At the DFT (r2SCAN) level, the titanium iron iridium antimonide Ti2FeIrSb2 (space group R3m) shows an elongation of the equilibrium shape of 1, a flatness of the equilibrium shape of 1.05, a share of the equilibrium shape on its main form of face of 17.6 %, a mean surface energy of the equilibrium shape of 1.64 J/m², a formation energy of a 5 nm particle of -0.386 eV per atom and a sphericity of the equilibrium shape of 0.96.
According to hybrid DFT (HSE06), Fe2WO6 (space group Pbcn) has a net magnetic moment of 0.00 μB per atom.
At the DFT (r2SCAN) level, the platinum germanide PtGe4 (space group Ccce) shows a formation energy of -0.04 eV per atom.
According to DFT (PBEsol), Nb18VGa11 intermetallic (space group C2) has a shear modulus of 97 GPa and a Young's modulus of 247 GPa.